Q: What does DFT (r2SCAN) give for B_Si at the CoSi<sub>2</sub>(111) (Si-terminated)/TaN(0001) (WC-type, Ta-terminated) coincidence interface (substitutional on Si (0.8 Å from the interface plane, one solute per 0.86 nm²), 7:12 commensurate cells, misorientation 10.9°, TaN strains -2.2% and -2.2%) (remark: not checked against measurements; an idealized interface, with no sites tried inside the TaN)?
A: The segregation energy from a substitutional site in bulk CoSi2 (negative if bound) is -1.01 eV.

Task: estimate the DFT (PBEsol) result for Mg_Si at the Σ11 (113)[1-10] symmetric tilt grain boundary in CaF2-type CoSi<sub>2</sub> (area per solute atom of 0.94 nm²) (remark: not checked against measurements).
Answer: segregation energy from a substitutional site in bulk CoSi2 (negative if bound) (most stable site) -1.10 eV